DFT results

Calculations on Ag solute in hexagonal ruthenium (Ru) (P6_3/mmc) with r²SCAN (remark: this method missed its lab check on differences between solutes) yield an equilibrium activation energy for diffusion by the vacancy mechanism, relative to its most stable site of 4.71 eV.
With B2GP-PLYP-D3(BJ)//ωB97X-D3(BJ), we obtain for the gas-phase dissociative electron attachment e⁻ + BBr → B⁻ + Br (remark: not checked against measurements) a thermodynamic threshold (T = 0 K) of 4.04 eV.
With LAK on r2SCAN geometries, we obtain for an O vacancy holding one H (charge 0; as H on metal; the missing O was bonded to 2 In and 1 Ga; nearest metals Ga at 1.6 Å, In at 1.8 Å, In at 3.2 Å, Ga at 3.2 Å and Zn at 3.5 Å) in amorphous indium gallium zinc oxide with an atomic ratio of In:Ga:Zn = 2:1:2 (remark: not checked against measurements; a learned potential made the glass; this form is never the stable one in HSE06) a standard deviation of the complete electron paramagnetic resonance line shape from hyperfine coupling to indium, gallium and hydrogen nuclei of 588.5 mT, a second-moment width √M2 of the full In, Ga and H ESR hyperfine envelope omitting the nucleus with the largest share of M2 of 8.6 mT and a spin-density participation ratio normalised to a cell of about 160 atoms of 0.033.
With detailed balance with unit sticking on r2SCAN+rVV10//rev-vdW-DF2, we obtain for adsorbed NHNH on Ir(111) (remark: the same calculation in rev-vdW-DF2 missed its lab check on binding energies) a base-10 logarithm of the desorption rate constant in s⁻¹ at 200 °C of -7.4, a base-10 logarithm of the desorption rate constant in s⁻¹ at 300 °C of -3.2 and a base-10 logarithm of the desorption rate constant in s⁻¹ at 400 °C of -0.2.